Calculated properties

LaSb, (110) film, about 15 Å thick by vdW-DF3-opt2 (remark: doubtful) → mean density of states in a window of roughly ±0.2 eV centred on EF 0.471 states/eV per atom